{"formula": "(10-10)-oriented hexagonal Mn2Ge surface", "sg": "P-62m, hexagonal", "case": "slab thickness = 22.3 Å", "xc": "r2SCAN meta-GGA", "magnetic moment [μB per atom]": 2.19}
{"formula": "CeH2P2O6", "sg": "P-3m1", "case": "sheet, 1 layer", "xc": "r2SCAN+D3(BJ)", "cleavage energy [J/m²]": 0.27}